DFT results

crystal; space group; system; observed; theory; remark; result
LaMn2Al2C; P4/mmm; neutral Al self-interstitial (Al_i), relative to the pure elements, supercell of 24 atoms; -; DFT (PBEsol); -; formation energy 3.4 eV
InGa7N7As; Pm; neutral N-site vacancy (V_N) (site 5 of 7), 32-atom supercell; -; DFT (r2SCAN); -; density of states within about 0.4 eV of the Fermi level 0.113 states/eV per atom
Nb5Ru3; P4/mmm; neutral Ru-site vacancy (V_Ru) (site 1 of 2), in the ruthenium-rich limit, using a cell of 32 atoms; -; hybrid DFT (HSE06); doubtful: it includes the strain energy of another functional's geometry; formation energy 2.9 eV
Sr2Pt4CuAl3; P-4m2; neutral Al-on-Pt antisite defect (Al_Pt) (site 2 of 3), 30-atom supercell; -; DFT (r2SCAN); -; "mean outward shift of the defect site's first shell of neighbours 0.100 Å; largest shift of a host atom 0.152 Å"
BaPt3 (11-20) surface; R-3m; 4.5 Å thick film; -; r2SCAN+SOC; -; ionization energy 4.5 eV
Sr2IrAuIn4 (010) surface; Amm2; 11.2 Å thick film; -; HISS; -; density of states within about 0.2 eV of the Fermi level 0.517 states/eV per atom
ZnV2O4; R3m; neutral vanadium-on-Zn antisite defect (6-fold site), 28-atom supercell; -; DFT (r2SCAN); -; net spin moment of the cell 19 μB
TiRh7; Fm-3m; neutral Rh-on-Ti antisite, 32-atom cell; -; DFT (PBEsol); -; density of states within about 0.4 eV of the Fermi level 1.094 states/eV per atom
Hf2NbC3 (10-10) surface; P-3m1; 8.4 Å thick film; -; DFT (PBEsol); doubtful: the average over energy may be far from the value at the Fermi level itself, and can even change the other way; density of states within about 0.2 eV of the Fermi level 0.335 states/eV per atom
TaRh4Al5; P4/mmm; -; -; optB88-vdW; doubtful: it includes the strain energy of another functional's geometry; formation energy -0.8 eV per atom
CaMnReO8; Cm; -; -; PET-OMAD-S+D3(BJ) (machine-learned potential); -; volume 15 Å³ per atom
BaCaCoWO6; F-43m; -; -; DFT (PBEsol); -; magnetic moment 0.3 μB per atom
TlFeS2 (100) surface; C2/m; 15.1 Å thick film; -; DFT (PBEsol); "not the ground state; doubtful"; density of states within about 0.2 eV of the Fermi level 0.630 states/eV per atom
Hf3ZrCN3; Pm-3m; neutral C-site vacancy (V_C), 32-atom supercell; -; DFT (r2SCAN); -; density of states within about 0.4 eV of the Fermi level 0.317 states/eV per atom
SrH4N2 (110) surface; I41/amd; 9.6 Å thick film; -; DFT (PBEsol); -; surface energy 0.3 J/m²
D03 Fe3Ga; -; Ca atom occupying a Fe lattice site (Ca_Fe) (next to 4 Fe and 4 Ga), 1/24 substitution; -; DFT (PBEsol); doubtful; net spin moment of the cell 46.12 μB
In3Al5N8; Cm; Sn substituting for Al (site 4 of 5), 1 in 10; -; hybrid DFT (HSE06); doubtful; "net spin moment of the cell 0.500 μB; largest spin moment on one atom 0.083 μB"
ordered Si0.5Ge0.5 (001) surface; P4122; film thickness: 4.2 Å, termination: H; -; optB86b-vdW; -; calculated smallest direct gap 2.538 eV
Hf2TaS3Te3; -; Bi substituting for Te (site 2 of 3) in a sheet, 1 in 9; -; hybrid DFT (HSE06); -; density of states within about 0.4 eV of the Fermi level 0.320 states/eV per atom
IrNi5 (010) surface; Cm; 5.1 Å thick film; -; DFT (r2SCAN); -; magnetic moment 0.9 μB per atom
Na2LiRhH6; Fm-3m; (110) surface, 5.1 Å film; -; LAK; -; electron affinity 1.9 eV
Cs3SnPSe7; P-1; neutral Se vacancy (site 4 of 7), 24-atom cell; undoped Cs3SnPSe7 (triclinic, P-1): band gap = 2.09 eV; PBE0; -; "calculated widest gap near the Fermi level 2.897 eV; calculated gap between filled and empty levels 2.897 eV"
Ag2HgGeSeTe3; Cm; (010) surface, 13.3 Å film; -; vdW-DF2; doubtful: it includes the strain energy of another functional's geometry; surface energy 0.3 J/m²
MgZn3W4O16; P2; -; -; hybrid DFT (HSE06); -; "lattice constant a 6.755 Å; lattice constant b 5.730 Å; lattice constant c 6.837 Å"
CrFeCo4; P-1; -; -; DFT (PBEsol); doubtful; volume 10 Å³ per atom
Lu2O3; R-3c; N atom occupying an O lattice site (N_O), 1/18 substitution; -; r2SCAN+D4; -; "net spin moment of the cell 1 μB; largest spin moment on one atom 0.702 μB"
TiRu6Al5; C2/m; Cd substituting for Al (site 1 of 3), 1 in 15; -; DFT (PBEsol); -; substitution energy 2.9 eV
VPd; Pnma; -; -; DFT (PBEsol); -; density of states within about 0.4 eV of the Fermi level 1.263 states/eV per atom
ordered La3Sn0.5Ge0.5; P4/mmm; -; -; DFT (r2SCAN); -; "lattice constant a 4.971 Å; lattice constant c 9.919 Å"
V3CrAl2C2; P3m1; -; -; SevenNet-l3i5 (machine-learned potential); -; bulk modulus 167 GPa
Zr2RuGa3 (10-10) surface; P63/mmc; 13.5 Å thick film; -; DFT (PBEsol); -; surface energy 1.7 J/m²
BiGaO3; Pmc21; -; -; hybrid DFT (HSE06); -; "lattice constant a 3.624 Å; lattice constant b 5.865 Å; lattice constant c 6.074 Å"